Computed values

With HSE06 hybrid DFT, we obtain for P on O's site in rhombohedral BaTiO3 (R3m) (remark: a further charge may be stable; not checked against measurements) a maximum stable charge state, q_max of 7 e and a lowest stable defect charge state of -1 e.
With r²SCAN with HSE06 band edges, we obtain for a Zr-on-Nb substitution in B-niobium pentoxide (remark: this method missed its lab check) a maximum stable charge state, q_max of 1 e and a lowest stable defect charge state of -1 e.